| crystal | symmetry | system | functional | calculated Eg (direct) [eV] |
|---|---|---|---|---|
| Hf3GeO8 | P2/m | - | DFT (r2SCAN) | 3.183 |
| BeMgO2 | P3m1 | +1% uniaxial strain along [1-100] | GW (G0W0 from PBE) | 6.972 |